Simulation summary

The H interstitial in As2Se2S (C2/m, No. 12) (in the growth that favours it most) was studied in r²SCAN+rVV10 with HSE06 band edges, where its E_form (EF at midgap) equals 1.09 eV.